1. SrZrIrAl (No. 216): DFT (PBEsol) volume per atom 19.0 Å³/atom
2. CoPdNi₄ (No. 12): PET-OMat-S (machine-learned potential) volume per atom 11.6 Å³/atom